DFT results

According to LAK on r²SCAN geometries, a Ga atom (bonded to 4 O; 3.90 Å from the defect) at an O vacancy holding one H (charge +1; as H on metal; the missing O was bonded to 3 In and 1 Ga; nearest metals In at 2.1 Å, Ga at 2.2 Å, In at 2.2 Å, In at 2.5 Å and In at 3.4 Å) in amorphous In-Ga oxide (In:Ga = 3:1) (remark: such values missed their lab check; a learned potential made the glass) has a ⁷¹Ga quadrupolar coupling constant C_Q of -15.4 MHz.
According to r²SCAN with semicore states, a Ga atom (bonded to 4 O at 1.83 to 1.90 Å) (the higher in coupling of 2 such) in a-Ga-Zn-O (cation ratio Ga:Zn = 5:1) (pristine, quenched model 3) (remark: such values missed their lab check; a learned potential made the glass) has a ⁷¹Ga quadrupolar coupling constant C_Q of 21.4 MHz.
According to HSE06 on r²SCAN geometries, a Ga atom (bonded to 5 O; 2.59 Å from the defect) at interstitial H (charge -1; as a hydroxyl; nearest metals Ga at 2.5 Å, Ga at 2.5 Å, Ga at 2.6 Å, Ga at 2.6 Å and Ga at 3.0 Å) in a-In-Ga-O (cation ratio In:Ga = 1:5) (remark: such values missed their lab check; a learned potential made the glass; metals trap two of the electrons, and in HSE06 such forms are almost never as stable as charge +1) has a ⁷¹Ga quadrupolar coupling constant C_Q of -17.3 MHz.
At the HSE06 on r²SCAN geometries level, a Ga atom (bonded to 4 O; to 5 O without the defect; 2.08 Å from the defect) at an O vacancy (charge +2; the missing O was bonded to 2 In and 1 Ga; nearest metals Ga at 2.1 Å, In at 2.3 Å, In at 2.4 Å, In at 3.4 Å and In at 3.6 Å) in a-In-Ga-O (cation ratio In:Ga = 2:1) (remark: such values missed their lab check; a learned potential made the glass) shows a ⁷¹Ga quadrupolar coupling constant C_Q of 14.9 MHz.
According to LAK on r²SCAN geometries, a Ga atom (bonded to 4 O at 1.82 to 1.88 Å) in a-In-Ga-O (cation ratio In:Ga = 1:1) (pristine, quenched model 7) (remark: such values missed their lab check; a learned potential made the glass) has a ⁷¹Ga quadrupolar coupling constant C_Q of 10.4 MHz.
According to HSE06 on r²SCAN geometries, a Ga atom (bonded to 4 O; 3.98 Å from the defect) at an O vacancy (charge 0; the missing O was bonded to 1 In and 2 Ga; nearest metals Ga at 1.8 Å, In at 1.8 Å, Ga at 2.6 Å, Ga at 3.3 Å and Ga at 3.3 Å) in amorphous In-Ga-Zn-O (In:Ga:Zn = 1:4:1) (remark: such values missed their lab check; a learned potential made the glass) has a ⁷¹Ga quadrupolar coupling constant C_Q of 19.7 MHz.
According to LAK on r²SCAN geometries, a Ga atom (neighbours O at 1.91, 1.97, 2.04, 2.09 and 2.34 Å; H at 1.65 Å; nearest metal Ga at 3.04 Å; 1.65 Å from the defect) at interstitial H (charge -1; as H on metal; nearest metals Ga at 1.7 Å, Ga at 1.9 Å, In at 3.3 Å, Ga at 3.4 Å and Ga at 3.4 Å) in amorphous In-Ga oxide (In:Ga = 1:2) (remark: such values missed their lab check; a learned potential made the glass; usually not the lowest form at this charge) has a ⁷¹Ga quadrupolar coupling constant C_Q of -27.2 MHz and an electric-field-gradient (EFG) asymmetry η of 0.45.
At the LAK on r²SCAN geometries level, a Ga atom (bonded to 4 O; 3.14 Å from the defect) at interstitial H (charge -1; as H on metal; nearest metals Ga at 1.6 Å, Ga at 2.5 Å, Zn at 2.6 Å, Ga at 2.9 Å and Ga at 3.1 Å) in a-Ga-Zn-O (cation ratio Ga:Zn = 2:1) (remark: such values missed their lab check; a learned potential made the glass; usually not the lowest form at this charge) shows a ⁷¹Ga quadrupolar coupling constant C_Q of 11.7 MHz.